{"compound": "amorphous mixed oxide of indium, gallium and zinc in the atomic proportions 4:1:1", "system": "Zn atom (bonded to 4 O; to 5 O without the defect; 2.49 Å from the defect) at an O vacancy (charge +2; the missing O was bonded to 1 In, 1 Ga and 2 Zn; nearest metals In at 2.3 Å, Zn at 2.4 Å, Zn at 2.5 Å, Ga at 3.1 Å and Zn at 3.2 Å)", "method": "r²SCAN", "remark": "not checked against measurements; a learned potential made the glass; includes a lasting rearrangement of the glass; without the cell's charged background, about 0.2 eV higher per unit of positive charge; with the core hole its sign may differ", "initial-state contribution to the Zn 1s binding energy shift from the average over Zn atoms in the defect-free film [eV]": 0.38, "Zn 1s binding energy shift in the initial-state approximation, relative to the same atom without the defect [eV]": 0.08}
{"compound": "rhombohedral yttrium oxyfluoride", "space_group": "R-3m", "system": "point defect B_F", "method": "r²SCAN", "net atomic charge of B from Bader analysis, defect charge state -4 [e]": -2.13}
{"compound": "gaseous Si(OH)(OtBu)", "system": "name: (tert-butoxo)(hydroxo)silicon", "method": "binary-encounter-Bethe (BEB) theory on Hartree-Fock orbitals with an ωB97M-V threshold", "remark": "not checked against measurements", "total electron ionization cross section at 70 eV [Å²]": 16.2, "total electron ionization cross section at 100 eV [Å²]": 16.0, "total electron ionization cross section at 200 eV [Å²]": 12.9, "total electron ionization cross section at 500 eV [Å²]": 7.67, "total electron ionization cross section at 1000 eV [Å²]": 4.67}
{"compound": "phosphorus replacing one host atom in the outermost plane of the ruthenium (0001) surface", "method": "BEEF-vdW on rescaled rev-vdW-DF2 geometries", "remark": "the same calculation in rev-vdW-DF2 missed its lab check on pure metals", "E_form(P_Ru) with respect to PH3(g) − 3/2 H2(g) and solid Ru [eV]": -1.50, "segregation energy E_seg with respect to the same type of site at a depth of 4.2 Å (negative if this site is favoured) [eV]": -1.87}
{"compound": "polar o-Hf0.5Zr0.5O2 with 6.25% of the cations replaced by Ge", "system": "(111) film at -2% biaxial strain, one quasi-random Hf15Zr15Ge2O64 cell, uniform polarization reversal with the polar and spacer layers swapping roles", "method": "GGA-PBEsol", "remark": "the same calculation in r2SCAN+rVV10 missed its lab check; real films switch at far lower fields", "homogeneous-switching coercive field from the path's steepest slope, forward [MV/cm]": 7.2, "intrinsic Ec from the steepest slope of the path (backward) [MV/cm]": 6.3}
{"compound": "the 180° domain wall on (11-20) in wurtzite Al0.500Mg0.250Zr0.250N", "system": "the armchair inversion boundary, one random arrangement of 240 sites", "method": "HSE06 on r²SCAN+rVV10 geometries", "remark": "not checked against measurements; the walls aren't all flat", "σDW [mJ/m²]": 161, "mean domain-wall motion barrier (rigid planar wall, one step) [mJ/m²]": 103}
{"compound": "Cu(111) (clean surface)", "system": "reaction Hf(OtBu)4 → Hf(OtBu)3* + OtBu* (Hf(OtBu)4 = tetrakis(tert-butoxo)hafnium), 1.48 nm² cell", "method": "rev-vdW-DF2//r²SCAN+rVV10", "remark": "r2SCAN+rVV10 missed its lab check on barriers; crowded by its periodic images", "activation barrier from the adsorbed state [eV]": 0.52, "transition-state energy relative to the separated reactants [eV]": -0.35}
{"compound": "beta-Ga2O3", "space_group": "C2/m", "system": "Zn on Ga's site, charge 0, spin 1/2, on the Ga site with 4 O at a mean 1.84 Å, about Cs symmetry, nucleus: Ga with 4 O at 1.83 to 1.87 Å, 4.43 Å from the atom with the most spin, mean of 2 alike", "method": "PBEsol on HSE06 geometries", "CQ(⁶⁹Ga) [MHz]": -14.5, "N↑ − N↓ in the atom's Voronoi cell [electrons]": 0.000}
{"compound": "the reaction SiHCl3* → SiCl3* + H* on W(110)", "method": "rev-vdW-DF2", "remark": "this method missed its lab check; it probably has a faster way to split; the saddle is mainly another motion than the bond's breaking", "ETS − EIS, with the adsorbed reactant as initial state [eV]": 0.13, "apparent activation barrier, referenced to the gas-phase reactant [eV]": -0.42}
{"compound": "amorphous SiO2 with 4.1 OH per nm²", "system": "reaction O-H* + (O)2WF4* → (O)3WF3* + HF (later ligand exchange; following O-H* + WF6 → O-WF5* + HF and then O-H* + O-WF5* → (O)2WF4* + HF; the grafted W is bonded to two O of the surface), 1.45 nm² cell", "method": "ωB97M-V//r²SCAN+rVV10", "remark": "r2SCAN+rVV10 missed its lab check on barriers; a higher saddle may lie on the way; may be largely strain; one patch of a glass that a learned potential made", "barrier height [eV]": 1.97, "reverse barrier from the adsorbed products [eV]": 0.05}
{"compound": "single Ru atom on a freestanding h-BN sheet, one layer thick, with a divacancy", "method": "rev-vdW-DF2 on r²SCAN+rVV10 geometries", "remark": "not checked against measurements; the saddle is unconfirmed; assumes that the spin changes freely; leaving the opening costs more", "cross-layer diffusion barrier starting at the landing site [eV]": 1.21}
{"compound": "HZO (HfZrO4)", "space_group": "Pc", "system": "(Ga_Hf + N_O) complex, polar orthorhombic phase, Hf and Zr in alternate (001) planes, charge +2, at a 4-fold site of O, C1 symmetry", "method": "r²SCAN", "mean separation of the defect's nitrogen atom from 2 neighbouring oxygen atoms [Å]": 1.451, "net μ_spin [Bohr magnetons]": 0}
{"compound": "metal-ferroelectric-metal stack of (001)-oriented Pca2_1 HfO2 and Co-terminated CoSi2(001) at zero bias", "system": "8 cation planes thick, fluorite-type CoSi2 strained to fit the film, abrupt single-domain model, polarization counted from cubic fluorite", "method": "self-consistent HSE06 on r²SCAN+rVV10 geometries", "remark": "the same calculation in HSE06 missed its lab check; the electrode is strained by up to 5.6%; a hybrid is unreliable in the metal", "Schottky barrier for electrons ΦBn (P away from the contact) [eV]": 2.36, "φBn at the interface where P points from the film into the electrode [eV]": 3.77, "Schottky barrier for holes ΦBp (P away from the contact) [eV]": 3.84, "hole Schottky barrier height with polarization pointing toward the interface [eV]": 2.44}
{"compound": "electron-induced loss of a singly charged chlorine cation from gas-phase InClI2 leaving neutral InI2 and 2 free electrons", "method": "r²SCAN-D4//ωB97X-D3(BJ)", "remark": "not checked against measurements", "thermodynamic threshold (T = 0 K) [eV]": 16.57}
{"compound": "heterostructure of monolayer WS2 on polar monolayer CuInP2S6", "system": "2×2 on 1×1 cells, the polar layer strained to fit, the polar layer's dipole away from WS2, which lies on its side without the Cu", "method": "HSE06 on r²SCAN+rVV10 geometries", "remark": "not checked against measurements", "WS2 VB edge position relative to E_vac below the polar layer [eV]": -5.634, "CBM of WS2 relative to the CBM of the polar layer [eV]": 1.008, "energy of the WS2 conduction band bottom minus the vacuum energy under the polar layer [eV]": -3.305}
{"compound": "perovskite-type SrTiO3 co-doped on the Sr sublattice with 1 La and 1 Li per 4 formula units", "system": "lowest arrangement found, stress-free, space group Cm, pseudocubic axes a ≤ b ≤ c, single domain at 0 K and fixed strain", "method": "LDA", "remark": "the same calculation in r2SCAN+rVV10 missed its lab check; the cell is polar, so this may be a frozen ferroelectric's response; omits the quantum motion that keeps real SrTiO3 non-polar", "smallest principal static dielectric constant εs,min": 36.7, "middle eigenvalue of the static dielectric tensor": 55.3, "largest eigenvalue of the static dielectric tensor": 75.4}
{"compound": "an extra Na atom in hydrogenated amorphous silicon carbonitride (SiCN:H) with 21% H", "system": "charge +1, mean over cells' lowest sites", "method": "r²SCAN", "remark": "the glass is a bond-switching model; the guest binds to a flaw of the glass in some cells", "Bader effective charge of Na, positive for electron loss [e]": 0.89, "N↑ − N↓ [Bohr magnetons]": 0}
{"compound": "a-In-Zn-O (cation ratio In:Zn = 5:1)", "system": "O atom (bonded to 1 In and 3 Zn; 3.57 Å from the defect) at an O vacancy holding one H (charge +1; as H on metal; the missing O was bonded to 1 In and 2 Zn; nearest metals In at 1.8 Å, Zn at 2.1 Å, Zn at 2.7 Å, In at 3.6 Å and In at 3.6 Å)", "method": "r²SCAN", "remark": "not checked against measurements; a learned potential made the glass; without the cell's charged background, about 0.2 eV higher per unit of positive charge; with the core hole its sign may differ", "initial-state contribution to the O 1s binding energy shift from the average over O atoms in the defect-free film [eV]": -0.07, "O 1s binding energy shift in the initial-state approximation, relative to the same atom without the defect [eV]": 0.21}
{"compound": "amorphous mixed oxide of indium, gallium and zinc in the atomic proportions 1:2:1", "system": "O atom (bonded to 2 In and 1 Ga; 3.37 Å from the defect) at an O vacancy (charge +2; the missing O was bonded to 1 In and 2 Ga; nearest metals In at 1.8 Å, Ga at 1.9 Å, Ga at 2.2 Å, Ga at 3.5 Å and Zn at 3.7 Å)", "method": "r²SCAN", "remark": "not checked against measurements; a learned potential made the glass; includes a lasting rearrangement of the glass; without the cell's charged background, about 0.2 eV higher per unit of positive charge; with the core hole its sign may differ", "initial-state contribution to the O 1s binding energy shift from the average over O atoms in the defect-free film [eV]": -0.70, "O 1s binding energy shift in the initial-state approximation, relative to the same atom without the defect [eV]": -0.05}
{"compound": "tetragonal magnesium fluoride", "system": "point defect S_F", "method": "r²SCAN with HSE06 band edges", "remark": "such peaks were too low in GaN; this method missed its lab check on levels", "PL band maximum ħω_max for radiative capture of a VBM hole in charge state -1 [eV]": 3.66}
{"compound": "O_i defect in amorphous In-Ga oxide, cation ratio In:Ga = 1:5", "system": "at a site where it rests at charge 0 as a peroxide ion, with O bonded to Ga at 1.91 Å, Ga at 2.07 Å, and O bonded to Ga at 1.98 Å, Ga at 2.29 Å", "method": "HSE06 (relaxed in HSE06)", "remark": "a learned potential made the glass; not checked against measurements, and a related check on crystals missed; one site in one model", "transition level ε(-/0) measured down from the CBM [eV]": 0.88, "transition level ε(2-/-) measured down from the CBM [eV]": 1.42, "transition level ε(2-/0) measured from the VBM [eV]": 2.08, "transition level ε(-/0) measured from the VBM [eV]": 2.35, "transition level ε(2-/-) measured from the VBM [eV]": 1.81}
{"compound": "cubic diamond (carbon)", "system": "point defect N_C, charge 0, spin 1/2, about C3v symmetry, nucleus: C with 4 C at 1.53 to 1.55 Å, 2.35 Å from the atom with the most spin, mean of 3 alike", "method": "PBEsol on HSE06 geometries", "carbon-13 contact hyperfine coupling [MHz]": 33.9, "axial component b of the carbon-13 hyperfine tensor (A∥ = a + 2b) [MHz]": 2.68, "N↑ − N↓ in the atom's Voronoi cell [electrons]": 0.028}
{"compound": "bare (100) face of TiN", "system": "reaction [C6H6N]* + WCl5 → Cl* + [C6H6N]WCl4 at a full inhibitor layer of aniline (bound by aniline → C6H6N* + ½ H2; 4.5 per nm²), 1.78 nm² cell, gas at 10 Pa", "method": "transition-state theory on optB88-vdW//r²SCAN+rVV10", "remark": "not checked against measurements; an inhibitor lifts off the surface, over an unknown barrier; from a constrained structure, not a true saddle; with estimated vibrations", "log10 of the reaction probability per surface collision at 400 °C": 0.0}
{"compound": "dissociation of adsorbed NH2NH into adsorbed NHNH and H on F-precovered Ir(111) (13.6 F atoms per nm²)", "system": "1.03 nm² cell", "method": "r²SCAN+rVV10//rev-vdW-DF2", "remark": "the same calculation in rev-vdW-DF2 missed its lab check on clean surfaces' barriers; the barrier may be too high, as the path starts above the reactants' lowest state", "ETS − EIS, with the adsorbed reactant as initial state [eV]": 1.37, "Ea of the reverse step, with the products adsorbed apart as the reference [eV]": 1.07, "TS energy shift, covered minus clean surface, gas-referenced [eV]": -1.16}
{"compound": "Mo(110) (clean surface)", "system": "reaction Ru(tmm)(CO)3 → C7H5O3Ru* + H* (by C-H scission; Ru(tmm)(CO)3 = tricarbonyl(trimethylenemethane)ruthenium), 1.12 nm² cell, gas at 10 Pa", "method": "transition-state theory on optB88-vdW//r²SCAN+rVV10", "remark": "r2SCAN+rVV10 missed its lab check on sticking probabilities; the adsorbed molecule has a nearly broken bond; with estimated vibrations", "Arrhenius activation energy at 250 °C, relative to the adsorbed state [eV]": 0.47, "log k (base 10, k in s⁻¹) for the surface reaction from the adsorbed state at 250 °C": 8.8}
{"compound": "amorphous InGaZnO4", "system": "O atom (bonded to 2 In and 2 Zn; 2.68 Å from the defect) at an O vacancy holding one H (charge -1; as H on metal; the missing O was bonded to 2 In, 1 Ga and 1 Zn; nearest metals In at 1.6 Å, In at 2.0 Å, Zn at 2.2 Å, Ga at 3.3 Å and Ga at 3.4 Å)", "method": "HSE06 on r²SCAN geometries", "remark": "such values missed their lab check; a learned potential made the glass; metals trap two of the electrons, and in HSE06 such forms are almost never as stable as charge +1; the sign means little, as η is near 1", "C_Q(¹⁷O) [MHz]": -2.68}
{"compound": "SiH3N(C(CH3)(NCH3))(CH3) adsorbate on Co–Si-terminated CoSi(100)", "method": "rev-vdW-DF2", "remark": "some starts fell apart, so it may be short-lived", "ZPE change on adsorption [eV]": 0.04, "net QTAIM charge on the adsorbate [e]": -0.21, "adsorbate-induced work function change, one adsorbate per 1.17 nm² [eV]": -1.27, "maximum harmonic vibrational wavenumber of the adsorbate [cm⁻¹]": 3047}
{"compound": "monoclinic zirconia", "space_group": "P21/c", "system": "point defect O_i, charge -2, atom: Zr with 8 O at 2.06 to 2.39 Å, 2.1 Å from the defect", "method": "HSE06 ΔSCF on r²SCAN geometries", "remark": "such values missed their lab check, which had only other elements", "Zr 3d core-level binding energy shift from the defect-free crystal [eV]": -0.63}
{"compound": "gaseous IrCl(NH2)⁺", "system": "triplet, cation of: amidochloroiridium", "method": "ωB97M-V//ωB97X-D3(BJ)", "remark": "the singlet is spin-contaminated, so the true gap is probably about twice this", "S–T gap E_singlet − E_triplet (without ZPVE) [eV]": 0.18}
{"compound": "4H-silicon carbide", "system": "point defect Be_C, on the quasi-cubic site of C, net spin 1 μB at charge +3 and 0 μB at charge +2", "method": "HISS", "remark": "it has rearranged away from the named sites; this method missed its lab check", "transition level ε(2+/3+) measured from the VBM [eV]": 1.12, "transition level ε(2+/3+) measured down from the CBM [eV]": 2.56}
{"compound": "a-In-Zn-O (cation ratio In:Zn = 1:1)", "system": "In atom (bonded to 6 O; 3.75 Å from the defect) at interstitial H (charge -1; as H on metal; nearest metals In at 1.8 Å, In at 2.0 Å, In at 2.9 Å, In at 2.9 Å and In at 3.0 Å)", "method": "r²SCAN", "remark": "not checked against measurements; a learned potential made the glass; usually not the lowest form at this charge; without the cell's charged background, about 0.2 eV higher per unit of positive charge; with the core hole its sign may differ", "initial-state contribution to the In 1s binding energy shift from the average over In atoms in the defect-free film [eV]": 0.00, "In 1s binding energy shift in the initial-state approximation, relative to the same atom without the defect [eV]": -0.02}
{"compound": "β-silicon nitride", "space_group": "P63/m", "system": "(Al_Si + V_N) complex, charge +1, spin 1/2, on the N site with 3 Si at a mean 1.73 Å, about Cs symmetry, nucleus: N with 2 Si at 1.72 Å and 1 Al at 1.77 Å, 3.21 Å from the atom with the most spin", "method": "DD-PBE0 on HSE06 geometries", "remark": "this charge is never the stable one", "a_iso(¹⁴N) [MHz]": 4.97, "¹⁴N anisotropic hyperfine constant b (A∥ = a + 2b) [MHz]": 0.98, "e²Qq/h (¹⁴N) [MHz]": -1.61, "N↑ − N↓ in the atom's Voronoi cell [electrons]": 0.019}